r²SCAN predicts that orthorhombic LiCr$_{5}$As$_{6}$ in Pnnm has a formation energy of -0.41 eV/atom.

r²SCAN+rVV10 predicts that monoclinic Bi$_{2}$SnS$_{5}$ in C2/m has a formation energy of -0.45 eV/atom.

r²SCAN predicts that tetragonal ScMn$_{2}$GaGe in I4mm has a formation energy of -0.42 eV/atom.

r²SCAN predicts that Nb2MoO6 in P42/mnm has a formation energy of -2.55 eV/atom.

r²SCAN predicts that triclinic SrHf$_{7}$O$_{15}$ in P$\bar{1}$ has a formation energy of -3.70 eV/atom.

r²SCAN+rVV10 predicts that Zn2SnTe4 in Pmn21 has a formation energy of -0.35 eV/atom.

r²SCAN+rVV10 predicts that trigonal CuAgBi in P3 has a formation energy of 0.07 eV/atom.

r²SCAN+U gives monoclinic NaV(SO$_{4}$)F$_{2}$ in P2$_{1}$/m a formation energy of -2.31 eV/atom.